Simulation summary

Compound & Symmetry & System & Functional & Result \\
\hline
PtNi$_{3}$ & C2/m, no. 12 & +1% [010] uniaxial strain & GGA-PBE & longest Ni–neighbour distance in the first coordination sphere 2.792 angstrom; average strain perpendicular to the loading direction -0.361 % \\
Ni$_{3}$Sn$_{2}$Sb$_{2}$ & C2/m, no. 12 & -3% [001] uniaxial strain & DFT-LDA & longest Ni–neighbour distance in the first coordination sphere 2.819 angstrom; average strain perpendicular to the loading direction 1.032 % \\
marcasite-type NiSb$_{2}$ & - & (010) biaxial strain, ε = -1% & GGA-PBE & longest Ni–neighbour distance in the first coordination sphere 2.580 angstrom; (010) out-of-plane strain 0.570 % \\
ZrNiSi$_{2}$ & Pmn2$_{1}$, no. 31 & -1.5% [001] uniaxial strain & GGA-PBE & longest Ni–neighbour distance in the first coordination sphere 2.589 angstrom; average strain perpendicular to the loading direction 0.404 % \\
PtPd$_{2}$NiSi$_{4}$ & Pm, no. 6 & (010) biaxial strain, ε = +2% & GGA-PBEsol & longest Ni–neighbour distance in the first coordination sphere 2.864 angstrom; (010) out-of-plane strain -2.873 % \\
IrPt2NiSi4 & Pm & +1.5% biaxial strain in the (100) plane & DFT-LDA & longest Ni–neighbour distance in the first coordination sphere 2.920 angstrom; (100) out-of-plane strain -1.101 % \\
Fe$_{3}$Pt$_{6}$Ni$_{2}$Ag & C2/m, no. 12 & (010) biaxial strain, ε = +2.4% & GGA-PBE & longest Ni–neighbour distance in the first coordination sphere 2.862 angstrom; (010) out-of-plane strain -1.687 % \\
Co$_{2}$Pt$_{5}$NiSi$_{8}$ & Cm, no. 8 & -1% [100] uniaxial strain & GGA-PBEsol & longest Ni–neighbour distance in the first coordination sphere 2.791 angstrom; average strain perpendicular to the loading direction 0.324 % \\
Pt$_{3}$NiSi$_{4}$ & Cmc2$_{1}$, no. 36 & (001) biaxial strain, ε = -1% & GGA-PBEsol & longest Ni–neighbour distance in the first coordination sphere 2.851 angstrom; (001) out-of-plane strain 0.946 % \\
orthorhombic Ni$_{2}$Si & - & +1% [100] uniaxial strain & GGA-PBEsol & longest Ni–neighbour distance in the first coordination sphere 2.697 angstrom; average strain perpendicular to the loading direction -0.306 % \\
CoNi$_{3}$Ge$_{2}$Si$_{2}$ & Pmm2, no. 25 & -3.6% [010] uniaxial strain & r2SCAN meta-GGA & longest Ni–neighbour distance in the first coordination sphere 2.709 angstrom; average strain perpendicular to the loading direction 1.914 % \\
FeCoPtNi & Pmmm, no. 47 & -1.5% [010] uniaxial strain & GGA-PBEsol & longest Ni–neighbour distance in the first coordination sphere 2.591 angstrom; average strain perpendicular to the loading direction 0.583 % \\
CoNiSi2 & P21 & +3% uniaxial strain along [001] & GGA-PBE & longest Ni–neighbour distance in the first coordination sphere 2.831 angstrom; average strain perpendicular to the loading direction -0.950 % \\
Ni$_{3}$B & Pnma, no. 62 & - & r2SCAN meta-GGA & longest Ni–neighbour distance in the first coordination sphere 2.029 angstrom \\
PtNiSi$_{2}$ & Pmn2$_{1}$, no. 31 & (010) biaxial strain, ε = -1.2% & GGA-PBE & longest Ni–neighbour distance in the first coordination sphere 2.847 angstrom; (010) out-of-plane strain 1.164 % \\
NiCu$_{7}$ & Cmmm, no. 65 & at 8 GPa & GGA-PBE & longest Ni–neighbour distance in the first coordination sphere 2.528 angstrom; relative volume change -4.732 % \\